Computed values

compound; space group; system; theory; remark; surface energy [J/m2]
(101)-oriented RhAl surface; Pnma; -; r2SCAN; -; 1.75
(110)-oriented MgGa2GeN4 surface; Pmn21; -; r2SCAN; -; 1.73
(20-21)-oriented LaNiIn surface; P-62m; spin polarisation off; r2SCAN; -; 1.00
(111)-oriented TaPt surface; Pmma; -; r2SCAN; -; 2.40
(110)-oriented NiAl7 surface; Fm-3m; spin polarisation off; r2SCAN; -; 1.04
(001)-oriented In14Ge6SeS28 surface; P-1; -; r2SCAN; -; 0.18
(113)-oriented ZnSiN2 surface; P-4m2; -; r2SCAN; -; 2.48
(211)-oriented CuAlSn2As4 surface; I-42m; -; r2SCAN; -; 0.73
(112)-oriented ThPt5Si surface; P4/mmm; -; r2SCAN; -; 1.40
(120)-oriented SrTa2O6 surface; P4/m; -; r2SCAN; may be polar; 1.35
(112)-oriented BeGeN2 surface; I-42d; -; r2SCAN; may be polar; 3.16
(110)-oriented In2AlSb3 surface; I-4m2; -; r2SCAN+rVV10; -; 0.75
(312)-oriented HfO2 surface; Pa-3; -; r2SCAN; perhaps lowered by a distortion; 1.23
(010)-oriented Pb7Hf3O20 surface; P2/c; -; r2SCAN; -; 1.15
(10-10)-oriented K2Zr3Pd9P7 surface; P-6; -; r2SCAN+rVV10; -; 1.08
(01-11)-oriented IrPd3Sb4 surface; P-3m1; -; r2SCAN; -; 0.87
TiO; Pm-3m; (110) surface; r2SCAN; -; 1.56
(010)-oriented Li2BeSiSe4 surface; Pc; -; r2SCAN; -; 0.29
(101)-oriented VCoB3 surface; Cmcm; spin polarisation off; r2SCAN; -; 2.65
(10-13)-oriented ordered Na0.5Li0.5ScTe2 surface; P-3m1; -; r2SCAN+rVV10; -; 0.51
(12-32)-oriented Ni3CoTe8 surface; R-3m; spin polarisation off; r2SCAN; -; 0.45
Zr3In; Pm-3n; (100) surface; r2SCAN; -; 1.70
(103)-oriented AgCuCdSiSe4 surface; I-4; -; r2SCAN; -; 0.38
(10-11)-oriented LiTa2S6 surface; P-31m; -; r2SCAN+D4; -; 0.17
Sr5O2(AsO3)(AsO4); P21; (100) face; r2SCAN; -; 0.50
ZnMnTe2; R3m; (11-20) surface; r2SCAN+rVV10; -; 0.47
Ba2Pt3Ge3; P63/mcm; (20-21) surface; r2SCAN+rVV10; perhaps lowered by a distortion; 0.70
(150)-oriented Be2GaGeSiN5 surface; C222; -; r2SCAN; may be polar; 2.43
La2AlRhO6; P21/c; (11-2) surface; r2SCAN; -; 1.48
(110)-oriented ordered InAs0.25P0.75 surface; I-42m; -; r2SCAN; -; 0.68
TlPt2S3; P-3m1; (0001) surface; r2SCAN+rVV10; -; 0.24
(131)-oriented Cs2NiTe2 surface; Cmmm; spin polarisation off; r2SCAN+rVV10; -; 0.40